With GFN1-xTB (tight binding), we obtain for ordered Sn0.2Si0.8C [P3m1] an elastic stiffness constant C13 of 81.97 GPa, an elastic stiffness constant C33 of 422.6 GPa, an elastic stiffness constant C44 of 92.20 GPa, a Poisson's ratio νH in the Hill approximation of 0.247, an estimated Vickers hardness (empirical correlation) of 18.33 GPa and a longitudinal sound speed in the polycrystalline material of 9.334 km/s. With MACE-MPA-0 (machine-learned potential), we obtain for FePdNiPt [P4/mmm] (biaxially strained by -2.4% in the (001) plane) an elastic strain energy of 13.57 meV per atom and an average of the two in-plane principal stresses (tension taken as positive) of -6.875 GPa.